formula	symmetry	theory	ΔHf [eV per atom]	measured
T′-Eu2CuO4	-	r2SCAN	-2.5	-
LaCoRu	Imma, no. 74	r2SCAN	-0.1	-
Ce2Co3Si5	Ibam, no. 72	r2SCAN	-0.7	-
Sb3TeSe3	I-43m, no. 217	r2SCAN+rVV10	-0.2	-
RbKReBr6	P-31c, no. 163	r2SCAN+rVV10	-1.1	-
Ca3Sb2	P-3m1	r2SCAN+rVV10	-1.2	formation enthalpy = -728 kJ/mol (hexagonal, 298 K)
Ag2Ga5Al4	C2/m	r2SCAN	0.1	-
ordered W0.75Mo0.25	Cmcm, no. 63	r2SCAN	0.0	-